| Crystal | Symmetry | System | Functional | Result |
|---|---|---|---|---|
| hexagonal SiTcZr(112̄1) slab | #189 | - | learned potential, on a structure that it relaxed and DFT didn't | machine-learning force field (MLFF) adsorption energy ΔE_ads of N at a geometry relaxed only with the MLFF -1.76 eV |
| hexagonal C₂MoW(101̄0) slab | #187 | - | learned potential, on a structure that it relaxed and DFT didn't | machine-learning force field (MLFF) adsorption energy ΔE_ads of N at a geometry relaxed only with the MLFF -1.28 eV |
| ScCoNi | R3m | (0001) surface | learned potential, on a structure that it relaxed and DFT didn't | machine-learning force field (MLFF) adsorption energy ΔE_ads of N at a geometry relaxed only with the MLFF -1.66 eV |
| tetragonal SbYZr(101) slab | #139 | - | learned potential, on a structure that it relaxed and DFT didn't | machine-learning force field (MLFF) adsorption energy ΔE_ads of N at a geometry relaxed only with the MLFF -3.25 eV |
| tetragonal Be₂Ir₃(001) slab | #139 | - | learned potential, on a structure that it relaxed and DFT didn't | machine-learning force field (MLFF) adsorption energy ΔE_ads of N at a geometry relaxed only with the MLFF -0.15 eV; machine-learning force field (MLFF) adsorption energy ΔE_ads of O at a geometry relaxed only with the MLFF -0.08 eV; E_ads(N) − E_ads(O) from an MLIP (MLIP-relaxed structure, no DFT relaxation) -0.07 eV |